When ZnBr2 in I41/acd is calculated with BLYP (remark: it relaxed far from the starting structure), the enthalpy of formation is -0.98 eV/atom. Measurements on ZnBr2 (I41/acd) find a formation enthalpy of -78.6 kcal/mol (298 K).